Simulation summary

At the DFT-r2SCAN level, a suspended 0.75 nm diameter [10-10]-oriented nanowire of Pt2Al3 intermetallic (space group No. 164) (wire stoichiometry Al12Pt8, 20 atoms in the 1D unit cell) (remark: partly reconstructed from the ideal cut; a lower structure may have been missed) shows a broadened density of states at the Fermi level (E_F in the band gap) of 0.128 states/(eV atom). According to DFT-PBEsol, randomly placed Ge atoms on Al sites in CuAl2 (space group I4/mcm) (2.9 per 100 lattice sites, or 4% of the Al sites) has an electronic density of states at the Fermi energy, N(E_F) of 0.32 states/(eV atom). According to PBEsol on rescaled r²SCAN geometries, a free-standing 0.78 nm thick (111) film of OsAl (space group Pm-3m) (9 atomic layers, both faces Al-terminated) has an electronic density of states at the Fermi energy, N(E_F) of 0.956 states/(eV atom). According to r²SCAN on PBEsol geometries, randomly placed Si vacancies in Co2Si (space group Pnma) (6.2 per 100 lattice sites, or 19% of the Si sites, begun with parallel moments) (remark: any ferromagnetism of this host is weak, and may not be real; not fully relaxed; this functional tends to overestimate metals' moments) has an electronic density of states at the Fermi energy, N(E_F) of 0.68 states/(eV atom). According to DFT-PBEsol, random substitution of iridium by tantalum in Ir (space group No. 225) (2.9 defects per 100 lattice sites) has an electronic density of states at the Fermi energy, N(E_F) of 0.88 states/(eV atom). According to PBEsol on rescaled r²SCAN geometries, an unsupported (110) film with a thickness of 1.14 nm, made of tungsten silicide WSi2 (space group No. 139) (5 atomic layers thick, top surface covered by an ordered fluorine overlayer at 5.6 atoms nm⁻²) (remark: functionals differ widely on its moments) has a DOS(E_F) normalised by the number of atoms in the conductor of 0.608 states/(eV atom). According to LDA on PBEsol geometries, randomly placed Mo atoms on Cu sites in Cu (space group Fm-3m) (12.0 per 100 lattice sites, begun with parallel moments) (remark: relaxed without spin) has an electronic density of states at the Fermi energy, N(E_F) of 0.50 states/(eV atom). According to RPBE on rescaled r²SCAN geometries, an unsupported (010) film with a thickness of 0.69 nm, made of palladium silicide PdSi (space group No. 62) (number of atomic layers N = 4) has an electronic density of states at the Fermi energy, N(E_F) of 0.319 states/(eV atom). According to DFT-PBEsol, random substitution of iridium by chlorine in IrAl intermetallic (space group No. 221) (c = 11.8/100 per lattice site, or 24% relative to Ir sites only) (remark: the lattice partly rebuilt itself on relaxing; a cell changed shape, which a film might not allow; not fully relaxed) has an electronic density of states at the Fermi energy, N(E_F) of 0.25 states/(eV atom). According to r²SCAN on PBEsol geometries, randomly placed Ar atoms on W sites in W (space group Im-3m) (6.0 per 100 lattice sites) has an electronic density of states at the Fermi energy, N(E_F) of 0.46 states/(eV atom). At the RPBE on rescaled r²SCAN geometries level, an unsupported (10-10) film with a thickness of 0.83 nm, made of Al3Ir intermetallic (space group No. 194) (7-atomic-layer slab with two Al-terminated surfaces) shows an electronic density of states at the Fermi energy, N(E_F) of 0.267 states/(eV atom). At the PBEsol on rescaled r²SCAN geometries level, an unsupported (0001) film with a thickness of 3.94 nm, made of Ti (space group No. 194) (number of atomic layers N = 17) (remark: functionals differ widely on its moments) shows an electronic density of states at the Fermi energy, N(E_F) of 1.09 states/(eV atom). According to RPBE on rescaled r²SCAN geometries, a suspended 0.44 nm diameter [10-10]-oriented nanowire of Pd2Al3 intermetallic (space group No. 164) (wire stoichiometry Al4Pd3, 7 atoms in the 1D unit cell) (remark: partly reconstructed from the ideal cut; run without spin, though it may be magnetic) has an electronic density of states at the Fermi energy, N(E_F) of 0.621 states/(eV atom). At the DFT-PBEsol level, amorphous Ru48Si12O40 (melt-quenched) (remark: its elements have begun to separate, so it may depend on the cell's size; not fully relaxed; a learned potential made the glass) shows a D(E_F) of 0.57 states/(eV atom). According to DFT-PBEsol, random substitution of aluminum by rhodium in Al3Sc intermetallic (space group No. 221) (c = 12.0/100 per lattice site, or 16% relative to Al sites only) has an electronic density of states at the Fermi energy, N(E_F) of 0.45 states/(eV atom). According to PBEsol on rescaled r²SCAN geometries, an unsupported (100) film with a thickness of 0.69 nm, made of niobium arsenide NbAs (space group No. 109) (4 atomic layers thick, top surface covered by an ordered fluorine overlayer at 2.4 atoms nm⁻²) (remark: a slightly lower magnetic state may exist) has a DOS(E_F) normalised by the number of atoms in the conductor of 0.737 states/(eV atom). At the PBEsol on rescaled r²SCAN geometries level, an unsupported (10-10) film with a thickness of 1.17 nm, made of Ru (space group No. 194) (10 atomic planes, Ru termination top and bottom with bulk-truncated d_12 = 0.78 Å, ordered H adsorption on the top side, coverage 8.7 atoms/nm²) (remark: functionals differ widely on its moments) shows a DOS(E_F) normalised by the number of atoms in the conductor of 1.11 states/(eV atom). According to DFT-PBEsol, an unsupported (111) film with a thickness of 3 nm, made of Co (space group No. 225) (number of atomic layers N = 15) has an electronic density of states at the Fermi energy, N(E_F) of 1.13 states/(eV atom). At the DFT-r2SCAN level, a free-standing 0.8 nm diameter [110] nanowire of HfN (space group Fm-3m) (14 atoms per repeat, as Hf7N7) (remark: magnetic here, unlike the bulk, perhaps spuriously; another spin state competes) shows a broadened density of states at the Fermi level (E_F in the band gap) of 0.151 states/(eV atom). According to r²SCAN on PBEsol geometries, amorphous Ru45Mo30N25 (melt-quenched) (remark: a learned potential made the glass) has a D(E_F) of 0.65 states/(eV atom). According to RPBE on rescaled r²SCAN geometries, an unsupported (11-20) film with a thickness of 1.13 nm, made of molybdenum phosphide MoP (space group No. 187) (7 atomic layers thick, top surface covered by an ordered chlorine overlayer at 5.6 atoms nm⁻²) (remark: functionals differ widely on its moments) has a DOS(E_F) normalised by the number of atoms in the conductor of 0.729 states/(eV atom).